Simulation summary

Task: estimate the rev-vdW-DF2 result for the band of the symmetric C-H stretch of CH3 bonded to N (2 modes per cell) at the reacting site after the step O-H* + Mo(NtBu)2(NMe2)2 → O-Mo(NtBu)2(NMe2)* + HNMe2 on hydroxylated (101) face of α-cristobalite SiO2 with 4.9 OH nm⁻² present as single silanols (lateral cell size 1.6 nm²) (remark: not checked against measurements; the product may have lower forms).
Answer: infrared intensity per cell for polarization perpendicular to the surface 38 km/mol

Task: estimate the r2SCAN+rVV10 result for the band of the antisymmetric N-H stretch of hydrogen-bonded NH2 bonded to Si (one mode per cell) at the reacting site after the step Mo(CO)6 → Mo(CO)5* + CO on β-Si3N4(0001) with surface densities of 6.0 nm⁻² for NH2 and 6.0 nm⁻² for NH (lateral cell size 1.5 nm²) (remark: not checked against measurements; the product may have lower forms).
Answer: infrared intensity per cell for polarization perpendicular to the surface 24 km/mol

Q: What does DFT (PBEsol) give for the band of the O-H stretch of hydrogen-bonded OH bonded to two Hf (one mode per cell) at the reacting site after the step O-H* + SiMe3(NMe2) → O-SiMe3* + HNMe2 on hydroxylated m-HfO2(-111) surface (OH coverage: 2.3 nm⁻² terminal, 2.3 nm⁻² bridging) (lateral cell size 1.3 nm²) (remark: not checked against measurements; the product may have lower forms; rough, from few k-points)?
A: The in-plane infrared intensity Ix + Iy per cell is 2300 km/mol.

Task: estimate the r2SCAN+rVV10 result for the band of the O-H stretch of weakly hydrogen-bonded OH bonded to Ga (2 modes per cell) on OH-covered β-Ga2O3(010) with 5.8 terminal OH nm⁻² and 5.8 bridging OH nm⁻² (lateral cell size 1.4 nm²) (remark: not checked against measurements; noisy force constants).
Answer: infrared intensity per cell for polarization perpendicular to the surface 11 km/mol

Q: What does rev-vdW-DF2 give for the band of the bend of SiH bonded to three Si (2 modes per cell) at the reacting site after the step GeH4(g) → GeH3* + H* (at neighbouring atoms of two dimers in one row (bare Si and bare Ge)) on clean, 2×1-reconstructed (001) face of silicon (lateral cell size 2.4 nm²) (remark: not checked against measurements; the product may have lower forms)?
A: The infrared intensity per cell for polarization perpendicular to the surface is 0.0 km/mol.

Task: estimate the DFT (PBEsol) result for the band of the torsion of CH3 bonded to C (mixed with the skeletal bend at N bonded to two C and Hf; 2 modes per cell) at the reacting site after the step O-H* + Hf(NEtMe)4 → O-Hf(NEtMe)3* + HNEtMe on Ge(100)-(2×1), with one OH and one H on each dimer, and every OH on the same side of the row (1.3 nm² cell) (remark: not checked against measurements; the product may have lower forms; rough, from few k-points).
Answer: in-plane infrared intensity Ix + Iy per cell 39 km/mol

Q: What does rev-vdW-DF2 give for the band of the Si-Cl stretch of Cl bonded to Si (mixed with the motion of the slab's own bonds; one mode per cell) at the reacting site after the step O-H* + SiH2Cl2 → O-SiH2Cl* + HCl on hydroxylated alpha-Al2O3 (0001) carrying 15.3 × 10¹⁴ bridging OH/cm² (lateral cell size 1.4 nm²) (remark: not checked against measurements; the product may have lower forms; less sure, as it couples to atoms that were held)?
A: The infrared intensity per cell for polarization perpendicular to the surface is 14 km/mol.

Q: What does r2SCAN+rVV10 give for the band of the C-H stretch of CH3 bonded to N (the highest in wavenumber of 3 such; one mode per cell) at the reacting site after the step N-H* + Hf(NEtMe)4 → N-Hf(NEtMe)3* + HNEtMe on NH2/H-terminated AlN(10-10) (one NH2 on each surface Al, one H on each surface N) (lateral cell size 0.9 nm²) (remark: not checked against measurements; noisy force constants; the product may have lower forms)?
A: The infrared intensity per cell for polarization perpendicular to the surface is 1.9 km/mol.

Task: estimate the DFT (PBEsol) result for the band of the symmetric Hf-N stretch of N bonded to two C and Hf (mixed with the rock of CH3 bonded to N; one mode per cell) at the reacting site after the step Si-H* + Hf(NMe2)4 → Si-Hf(NMe2)3* + HNMe2 on H-passivated Si0.5Ge0.5(100)-2×1 surface with one H atom per dimer atom (lateral cell size 1.2 nm²) (remark: not checked against measurements; one random arrangement of the alloy; the product may have lower forms).
Answer: infrared intensity per cell for polarization perpendicular to the surface 2.8 km/mol